Computed values

compound	symmetry	case	functional	result
BaTi15C12O6	P-31m, no. 162	element: Ba	a learned potential, harmonic, on a structure that the potential relaxed and DFT didn't	lowest optical phonon at Γ (negative if imaginary) by a learned potential 66 cm⁻¹; highest phonon at Γ without the LO shift by a learned potential 756 cm⁻¹; lowest phonon among the waves that double the cell (negative if imaginary) by a learned potential 26 cm⁻¹; most imaginary phonon (negative, or 0 if there is none) by a learned potential 0 cm⁻¹; top of the phonon spectrum by a learned potential 756 cm⁻¹; mean phonon frequency by a learned potential 432 cm⁻¹
Sr3SnTe4	Cmmm, no. 65	-	a learned potential, harmonic, on a structure that the potential relaxed and DFT didn't	lowest optical phonon at Γ (negative if imaginary) by a learned potential 43 cm⁻¹; highest phonon at Γ without the LO shift by a learned potential 152 cm⁻¹; lowest phonon among the waves that double the cell (negative if imaginary) by a learned potential 35 cm⁻¹; most imaginary phonon (negative, or 0 if there is none) by a learned potential 0 cm⁻¹; top of the phonon spectrum by a learned potential 167 cm⁻¹; mean phonon frequency by a learned potential 93 cm⁻¹
Zr3Co39Ga38	P4/m	-	a learned potential, harmonic, on a structure that the potential relaxed and DFT didn't	lowest optical phonon at Γ (negative if imaginary) by a learned potential 48 cm⁻¹; highest phonon at Γ without the LO shift by a learned potential 295 cm⁻¹; lowest phonon among the waves that double the cell (negative if imaginary) by a learned potential 24 cm⁻¹; most imaginary phonon (negative, or 0 if there is none) by a learned potential 0 cm⁻¹; top of the phonon spectrum by a learned potential 299 cm⁻¹; mean phonon frequency by a learned potential 183 cm⁻¹
KSrSc6Au8Ge8	P3, no. 143	-	a learned potential, harmonic, on a structure that the potential relaxed and DFT didn't	lowest optical phonon at Γ (negative if imaginary) by a learned potential 16 cm⁻¹; highest phonon at Γ without the LO shift by a learned potential 255 cm⁻¹; lowest phonon among the waves that double the cell (negative if imaginary) by a learned potential 13 cm⁻¹; most imaginary phonon (negative, or 0 if there is none) by a learned potential 0 cm⁻¹; top of the phonon spectrum by a learned potential 255 cm⁻¹; mean phonon frequency by a learned potential 143 cm⁻¹
Ba3YIn2O4	P-421m, no. 113	-	a learned potential, harmonic, on a structure that the potential relaxed and DFT didn't	lowest optical phonon at Γ (negative if imaginary) by a learned potential 32 cm⁻¹; highest phonon at Γ without the LO shift by a learned potential 662 cm⁻¹; lowest phonon among the waves that double the cell (negative if imaginary) by a learned potential 17 cm⁻¹; most imaginary phonon (negative, or 0 if there is none) by a learned potential 0 cm⁻¹; top of the phonon spectrum by a learned potential 662 cm⁻¹; mean phonon frequency by a learned potential 192 cm⁻¹
Ni8CrNb15O48	P1, no. 1	element: Cr	a learned potential, harmonic, on a structure that the potential relaxed and DFT didn't	lowest optical phonon at Γ (negative if imaginary) by a learned potential 78 cm⁻¹; highest phonon at Γ without the LO shift by a learned potential 887 cm⁻¹; lowest phonon among the waves that double the cell (negative if imaginary) by a learned potential -48 cm⁻¹; most imaginary phonon (negative, or 0 if there is none) by a learned potential -48 cm⁻¹; top of the phonon spectrum by a learned potential 890 cm⁻¹
BaSrInO3Cl	P4/nmm	-	a learned potential, harmonic, on a structure that the potential relaxed and DFT didn't	lowest optical phonon at Γ (negative if imaginary) by a learned potential 47 cm⁻¹; highest phonon at Γ without the LO shift by a learned potential 608 cm⁻¹; lowest phonon among the waves that double the cell (negative if imaginary) by a learned potential 24 cm⁻¹; most imaginary phonon (negative, or 0 if there is none) by a learned potential 0 cm⁻¹; top of the phonon spectrum by a learned potential 702 cm⁻¹; mean phonon frequency by a learned potential 235 cm⁻¹
NaSrAlH2F4	P321, no. 150	-	a learned potential, harmonic, on a structure that the potential relaxed and DFT didn't	lowest optical phonon at Γ (negative if imaginary) by a learned potential -60 cm⁻¹; highest phonon at Γ without the LO shift by a learned potential 1656 cm⁻¹; lowest phonon among the waves that double the cell (negative if imaginary) by a learned potential -45 cm⁻¹; most imaginary phonon (negative, or 0 if there is none) by a learned potential -60 cm⁻¹; top of the phonon spectrum by a learned potential 1656 cm⁻¹
Ba2(O2)(OH)2	C2/m, no. 12	-	a learned potential, harmonic, on a structure that the potential relaxed and DFT didn't	lowest optical phonon at Γ (negative if imaginary) by a learned potential 51 cm⁻¹; highest phonon at Γ without the LO shift by a learned potential 3682 cm⁻¹; lowest phonon among the waves that double the cell (negative if imaginary) by a learned potential -53 cm⁻¹; most imaginary phonon (negative, or 0 if there is none) by a learned potential -53 cm⁻¹; top of the phonon spectrum by a learned potential 3693 cm⁻¹
dibarium ferrite (Ba2Fe2O5)	Imma, no. 74	-	a learned potential, harmonic, on a structure that the potential relaxed and DFT didn't	lowest optical phonon at Γ (negative if imaginary) by a learned potential 78 cm⁻¹; highest phonon at Γ without the LO shift by a learned potential 839 cm⁻¹; lowest phonon among the waves that double the cell (negative if imaginary) by a learned potential 49 cm⁻¹; most imaginary phonon (negative, or 0 if there is none) by a learned potential 0 cm⁻¹; top of the phonon spectrum by a learned potential 844 cm⁻¹; mean phonon frequency by a learned potential 285 cm⁻¹
K17CuC18O18N18	C2, no. 5	-	a learned potential, harmonic, on a structure that the potential relaxed and DFT didn't	lowest optical phonon at Γ (negative if imaginary) by a learned potential 49 cm⁻¹; highest phonon at Γ without the LO shift by a learned potential 1599 cm⁻¹; lowest phonon among the waves that double the cell (negative if imaginary) by a learned potential 30 cm⁻¹; most imaginary phonon (negative, or 0 if there is none) by a learned potential 0 cm⁻¹; top of the phonon spectrum by a learned potential 1601 cm⁻¹; mean phonon frequency by a learned potential 580 cm⁻¹
AuSbF6	P-1, no. 2	-	a learned potential, harmonic, on a structure that the potential relaxed and DFT didn't	lowest optical phonon at Γ (negative if imaginary) by a learned potential 46 cm⁻¹; highest phonon at Γ without the LO shift by a learned potential 697 cm⁻¹; lowest phonon among the waves that double the cell (negative if imaginary) by a learned potential 9 cm⁻¹; most imaginary phonon (negative, or 0 if there is none) by a learned potential 0 cm⁻¹; top of the phonon spectrum by a learned potential 729 cm⁻¹; mean phonon frequency by a learned potential 286 cm⁻¹
NaBaO3	C2/m, no. 12	-	a learned potential, harmonic, on a structure that the potential relaxed and DFT didn't	lowest optical phonon at Γ (negative if imaginary) by a learned potential 69 cm⁻¹; highest phonon at Γ without the LO shift by a learned potential 870 cm⁻¹; lowest phonon among the waves that double the cell (negative if imaginary) by a learned potential 33 cm⁻¹; most imaginary phonon (negative, or 0 if there is none) by a learned potential 0 cm⁻¹; top of the phonon spectrum by a learned potential 873 cm⁻¹; mean phonon frequency by a learned potential 262 cm⁻¹
Ba20CuW6ReO42	R-3, no. 148	-	a learned potential, harmonic, on a structure that the potential relaxed and DFT didn't	lowest optical phonon at Γ (negative if imaginary) by a learned potential -43 cm⁻¹; highest phonon at Γ without the LO shift by a learned potential 825 cm⁻¹; lowest phonon among the waves that double the cell (negative if imaginary) by a learned potential -43 cm⁻¹; most imaginary phonon (negative, or 0 if there is none) by a learned potential -43 cm⁻¹; top of the phonon spectrum by a learned potential 827 cm⁻¹
LiBaO3	C2/m	-	a learned potential, harmonic, on a structure that the potential relaxed and DFT didn't	lowest optical phonon at Γ (negative if imaginary) by a learned potential -76 cm⁻¹; highest phonon at Γ without the LO shift by a learned potential 886 cm⁻¹; lowest phonon among the waves that double the cell (negative if imaginary) by a learned potential -75 cm⁻¹; most imaginary phonon (negative, or 0 if there is none) by a learned potential -76 cm⁻¹; top of the phonon spectrum by a learned potential 889 cm⁻¹
Ba7GdAlZrTi6O24	R3m	element: Gd	a learned potential, harmonic, on a structure that the potential relaxed and DFT didn't	lowest optical phonon at Γ (negative if imaginary) by a learned potential 49 cm⁻¹; highest phonon at Γ without the LO shift by a learned potential 837 cm⁻¹; lowest phonon among the waves that double the cell (negative if imaginary) by a learned potential 40 cm⁻¹; most imaginary phonon (negative, or 0 if there is none) by a learned potential 0 cm⁻¹; top of the phonon spectrum by a learned potential 838 cm⁻¹; mean phonon frequency by a learned potential 328 cm⁻¹